Computed values

formula & symmetry & case & experiment & theory & remark & result \\
\hline
Cs3Ta2BiO9 & P-3m1 & - & - & r²SCAN & - & formation enthalpy -2.11 eV atom⁻¹ \\
Ag2InGaO4 & R-3m & (1,1) superlattice & - & PET-OMAD-S+D3(BJ) (machine-learned potential) & - & single-crystal elastic constant C44 8.60 GPa; ν (Hill average) 0.392 \\
corundum-type In2S3 & - & (11-20)-plane biaxial strain: -1% & unstrained In2S3 (β, tetragonal, spinel type, I41/amd): smallest direct gap = 2.03 eV & r2SCANh & - & calculated direct gap Eg,dir 1.912 eV \\
InGaPAs & Pmn21 & - & - & GGA-PBEsol & - & highest phonon frequency at q = 0 for the cell used in the calculation 352.5 cm⁻¹ \\
MgZnCuInS4 & I-4 & - & - & GGA-PBEsol & - & vL (polycrystal) 5.149 km s⁻¹; polycrystalline transverse sound velocity 2.518 km s⁻¹; Debye temperature ΘD from the average sound velocity 306.2 K \\
Ti3Al5 & Pmm2 & - & - & LDA & - & electronic DOS in a window of about ±0.2 eV centered on the Fermi energy 0.886 states/eV per atom \\
Ca2La4Sn2PN & I4/mmm & - & - & GGA-PBEsol & - & formation enthalpy -0.93 eV atom⁻¹ \\
TaNb2N3 & P-62c & - & - & HSE & - & highest phonon frequency at q = 0 for the cell used in the calculation 704.5 cm⁻¹; ΔE_mix vs. P-62m TaN and P-62m NbN -5.445 meV/atom \\
TiV3NiZn & I4/mmm & - & - & r²SCAN & - & mean atomic volume 13.3 Å³/atom \\
LaCN2F & Cmcm & - & - & r²SCAN & - & calculated bandgap 3.13 eV \\
orthorhombic KCN & Pmmn & - & - & M06-HF & - & calculated bandgap 13.41 eV \\
CsRb2InI6 & R3 & on the lattice of CsRb2YI6 & - & HSE & - & calculated direct gap Eg,dir 2.871 eV \\
ZnBeSi2As4 & I-4 & - & - & TASK & doubtful & electron band mass 0.31 m0 \\
Sc8Zr2ZnIn & I4/mmm & - & - & r²SCAN & - & mean atomic volume 23.2 Å³/atom \\
MgGaTlSe2Te2 & C2 & +3% shear, axes [001] and [010] & - & r2SCAN+SOC & - & elastic strain energy 1.689 meV/atom; shearing stress 0.583 GPa \\
RbFeF6 & R-3m & keeping the RbRuF6 lattice & - & HSE & without LO-TO splitting & highest Γ-point phonon frequency 683 cm⁻¹ \\